Computed values

Within r2SCAN+rVV10, C20H15FN2O2 (P-1) is found to have a minimum C–H interatomic distance of 1.08 Å, a minimum C–N interatomic distance of 1.29 Å, a minimum C–F interatomic distance of 1.35 Å, a minimum C–O interatomic distance of 1.35 Å and a C–C nearest-neighbor distance of 1.37 Å.
Tl2PbTe2O6 (R-3m) was studied in r2SCAN+rVV10, where its minimum Te–O interatomic distance equals 1.86 Å, its minimum Pb–O interatomic distance equals 2.54 Å and its minimum Tl–O interatomic distance equals 2.74 Å.
Zn10Au3Ag3 (P-62m) was studied in r²SCAN, where its Zn–Zn nearest-neighbor distance equals 2.53 Å, its minimum Au–Zn interatomic distance equals 2.57 Å and its minimum Ag–Zn interatomic distance equals 2.65 Å.
Within r²SCAN, IrNiY2 (Fm-3m) is found to have a minimum Y–Ir interatomic distance of 2.94 Å and a minimum Y–Ni interatomic distance of 2.94 Å.
cubic perovskite PaRbO3 was studied in r²SCAN, where its minimum Pa–O interatomic distance equals 2.19 Å and its minimum Rb–O interatomic distance equals 3.10 Å.
AlAgGeSe4 (I-4) was studied in r2SCAN+rVV10, where its minimum Ge–Se interatomic distance equals 2.37 Å, its minimum Al–Se interatomic distance equals 2.40 Å and its minimum Ag–Se interatomic distance equals 2.63 Å.
Sr4AsS2Cl (I4/mmm) was studied in r2SCAN+rVV10, where its minimum Sr–As interatomic distance equals 2.98 Å, its minimum Sr–Cl interatomic distance equals 3.05 Å and its minimum Sr–S interatomic distance equals 3.05 Å.
Pt8Cr2Mo (C2/m) was studied in r²SCAN, where its minimum Cr–Pt interatomic distance equals 2.67 Å, its Pt–Pt nearest-neighbor distance equals 2.70 Å and its minimum Mo–Pt interatomic distance equals 2.73 Å.
Within r²SCAN, Fe3VTa2 (R-3m) is found to have a Fe–Fe nearest-neighbor distance of 2.44 Å, a minimum V–Fe interatomic distance of 2.44 Å and a minimum Ta–Fe interatomic distance of 2.85 Å.
Within r²SCAN, PtNiYLa (Amm2) is found to have a minimum Ni–Pt interatomic distance of 2.78 Å, a minimum Y–Pt interatomic distance of 2.96 Å and a minimum La–Ni interatomic distance of 2.97 Å.
Within r²SCAN, Al5Ti3 (Pmmm) is found to have a minimum Ti–Al interatomic distance of 2.72 Å and an Al–Al nearest-neighbor distance of 2.76 Å.
Within r2SCAN+U+rVV10, VAgCs2Cl6 (C2/m) is found to have a minimum V–Cl interatomic distance of 2.41 Å, a minimum Ag–Cl interatomic distance of 2.68 Å and a minimum Cs–Cl interatomic distance of 3.57 Å.
Pu2UTl2S6 (C2/m) was studied in r2SCAN+rVV10, where its minimum U–S interatomic distance equals 2.71 Å, its minimum Pu–S interatomic distance equals 2.79 Å and its minimum Tl–S interatomic distance equals 3.22 Å.
Within r²SCAN, Au6La2Sr (P6/mmm) is found to have an Au–Au nearest-neighbor distance of 2.75 Å, a minimum La–Au interatomic distance of 3.33 Å and a minimum Sr–Au interatomic distance of 3.33 Å.
H4O5S (P2_1/c) was studied in r2SCAN+rVV10, where its minimum H–O interatomic distance equals 1.00 Å and its minimum S–O interatomic distance equals 1.45 Å.
ordered Hf0.5Ti0.5Mn (P4/mmm) was studied in r²SCAN, where its minimum Hf–Mn interatomic distance equals 2.77 Å and its minimum Ti–Mn interatomic distance equals 2.77 Å.